monoclinic GeSiO4(001) surface (P21/c), 7.0 Å film by MACE-MPA-0+D3(BJ) (machine-learned potential) -> surface energy per unit area 2.03 J/m^2
orthorhombic In2YN3(010) surface (Immm), 9.6 Å film by DFT-PBEsol -> surface energy per unit area 0.92 J/m^2
rhombohedral BiSnSbTe4 (R3m), nanosheet, 1 layer by rev-vdW-DF2 -> valence band maximum below the vacuum level 5.24 eV
PdSe2 (Pa-3), (010) surface, 12.7 Å film by DFT-PBE -> density of states within about 0.2 eV of the Fermi energy 0.461 states/eV per atom